Simulation summary

| formula | symmetry | system | theory | result |
|---|---|---|---|---|
| CaMg2P2O8 | P-3 | (10-11) surface, 3.8 Å film | HISS | theoretical minimum direct band gap 7.136 eV |
| W7Ta | R-3m, no. 166 | B(i)^×, 32-atom cell, W-rich growth conditions | PET-OMat-S (machine-learned potential) | energy of formation 1.97 eV |